Task: estimate the r2SCAN result for Si at the Σ3 (110) twist grain boundary in bcc Mo (substituting on the most compressed Mo site, one solute atom per 0.84 nm²) (remark: this method missed its lab check).
Answer: segregation energy from a substitutional site in bulk Mo (negative if bound) 0.07 eV

Task: estimate the PBEsol + Landauer transport result for C at the Σ13 (431)[-111] symmetric tilt grain boundary in fcc Cu (interstitial, 3.07 solute atoms per nm²) (remark: the same calculation in r2SCAN missed its lab check on pure metals' clean boundaries; the solute changed the boundary's structure; may not be converged).
Answer: specific resistance added to the clean boundary's 0.383 fΩ m², specific resistance 0.524 fΩ m², mean electron reflection probability 37.7 % and Landauer conductance per area 0.7204 ×10¹⁵ S/m²

Q: What does PBEsol give for diffusion of the Mo self-interstitial along the (114)[1-10] symmetric tilt grain boundary in C11b MoSi2 (remark: not checked against measurements; a path might leave an antisite behind)?
A: The migration barrier (along [1-10]) is 2.30 eV.

Task: estimate the r²SCAN+rVV10 result for Y-doped wurtzite Al0.75Sc0.25N with Y on 8.33% of cation sites (stress-free, single Al32Sc12Y4N48 special quasirandom structure, collective polarization reversal through the hexagonal-BN-like intermediate) (remark: this method missed its lab check; real films switch at far lower fields).
Answer: intrinsic coercive field from the path's steepest slope (forward) 16.8 MV/cm and intrinsic coercive field from the path's steepest slope (backward) 15.3 MV/cm